## aqueous H2O2 oxidation of the Ge–H bond in the SiGe model cluster Ge(SiH3)F2–H, 3 additional explicit water molecules, 1 M etchant, stepwise oxidation
ωB97M-V/C-PCM//B3LYP-D4 results
remark: this method missed its lab check; probably too high, as this functional overestimates saddles with a long O-O bond; ωB97M-V's barriers for Ge and SiGe are far above those from measured etch rates
Δ‡G at 25 °C (greatest increase from the reactants or any preceding local minimum): 131.9 kJ/mol
log10 of the reaction rate per bond in 1/s from the Eyring equation at 25 °C with 1 M etchant: -10.3

## reaction Me-amd* → CH3NC(CH3)NCH2* + H* on Ni-terminated δ-Ni2Si(100) (axes b < a < c), Me-amd: N,N'-dimethylacetamidinate
rev-vdW-DF2 results
remark: not checked against measurements
reaction energy with each species adsorbed separately: 0.19 eV

## amorphous In-Ga-Zn oxide (In:Ga:Zn = 1:2:1), Ga atom (bonded to 4 O; 3.50 Å from the defect) at an O vacancy (charge 0; the missing O was bonded to 1 In, 2 Ga and 1 Zn; nearest metals In at 1.4 Å, Ga at 1.8 Å, Zn at 2.5 Å, Ga at 2.5 Å and Ga at 3.5 Å)
r2SCAN results
remark: such values missed their lab check; a learned potential made the glass; the sign means little, as η is near 1
⁷¹Ga C_Q: -19.2 MHz
ηQ: 0.95

## AuCl(PH3)⁺ → AuCl⁺ + PH3 (gas phase)
ωB97M-V//ωB97X-D3(BJ) results
remark: not checked against measurements
dissociation energy at 0 K: 3.05 eV

## hydroxylated bixbyite Y2O3(111) surface with 3.1 bridging OH groups per nm², N atom (in C6H6N; bonded to H and C, and to Y of the surface) of the adsorbed product of the step OH* + aniline → NHPh* + H2O, at a coverage of 0.52/nm²
r2SCAN+rVV10 results
remark: the product may have lower forms
N–H bond length: 1.02 Å
N–C bond length: 1.35 Å
d(N–Y_surf): 2.46 Å
height relative to the topmost heavy atom of the surface before adsorption: 0.7 Å

## InGaZnO4 (P2/m), iridium at the gallium position (Ir(Ga)), Ga and Zn ordered in rows, charge +2, atom: Zn with 5 O at 1.94 to 2.29 Å, 3.4 Å from the defect
r2SCAN results
QTAIM atomic charge of Zn in the ground state: 1.35 e
change in Zn Bader charge relative to the perfect crystal: 0.02 e

## Hf-O bond scission in HfF3-OSi(OH)3 (Hf silicate cluster model) by H2O2 in water without O-O bond cleavage, with 3 extra explicit water molecules and 1 M etchant, route where the new group first attaches to the metal
LC-ωPBE-D3(BJ)/SMD//B3LYP-D4 results
remark: this method missed its lab check; includes the metal's uptake of water; the metal may hold too few waters; forms with a further bridge, which can be much lower, were left out
free energy of the pre-reaction complex with respect to the isolated reactants at 25 °C: -74.8 kJ/mol
Gibbs energy of activation Δ‡G for TS1 measured from the isolated reactants (formation of the Hf-O bond, 25 °C): -44.5 kJ/mol
relative free energy ΔG of IM1 at 25 °C (bond still intact, new ligand other than water at the metal centre, separated reactants taken as zero): -62.0 kJ/mol
free energy of the second transition state (2 hydrogen transfers) with respect to the isolated reactants at 25 °C: -24.7 kJ/mol
free energy of intermediate 2, with the bond unbroken and a new non-aqua ligand on the metal centre, relative to the isolated reactants at 25 °C: -52.7 kJ/mol
TS3 free energy vs. free reactants (Hf-O bond rupture, 25 °C): -8.9 kJ/mol

## amorphous gallium zinc oxide with an atomic Ga:Zn ratio of 1:5, Zn atom (bonded to 4 O; 3.68 Å from the defect) at interstitial H (charge +1; as a hydroxyl; nearest metals Ga at 2.3 Å, Zn at 2.6 Å, Ga at 2.7 Å, Zn at 2.9 Å and Zn at 3.1 Å)
LAK on r2SCAN geometries results
remark: such values missed their lab check; a learned potential made the glass
C_Q(⁶⁷Zn): -26.1 MHz

## the reaction AlCl4* → AlCl3* + Cl* on Al/Ni-terminated NiAl(110)
rev-vdW-DF2 results
remark: this method puts whole depositions too far uphill
reaction energy with each species adsorbed separately: -0.41 eV

## bare α-Al2O3(0001) slab, ordered monolayer of the amine C10H6F17N (R-NH2 → RNH2*, R = 1H,1H,2H,2H-perfluorodecyl), 2.56 molecules/nm², 1 per cell
rev-vdW-DF2 results
remark: not checked against measurements
per-molecule reaction energy ΔEr (from the uncoated surface and gaseous reactant, ΔEr < 0 favorable): -2.41 eV
monolayer formation energy per unit area from the uncoated surface and the gas (negative if favourable): -6.2 eV/nm²

## a-SiOCN containing 11 at.% H (Si40O40N18C10H14 cell), reaction Si-C + NH3 → Si-NH2 + H-C of one molecule with one Si-C bond, lowest-lying among such bonds considered
r2SCAN on r2SCAN+rVV10 geometries results
remark: the same calculation in r2SCAN+rVV10 missed its lab check on reaction energies; the glass is a bond-switching model
energy of the product minus that of the free molecule plus the empty glass: -2.35 eV

## SiH2I2 adsorption on AlN(0001) covered by NH2 on 0.75 and NH3 on 0.25 of the top Al atoms, molecular adsorption, coverage 1.00 nm⁻²
ωB97M-V//r2SCAN+rVV10 results
remark: not checked against measurements; the slab has an unscreened polarization field
ΔE_ads (negative means binding): -0.50 eV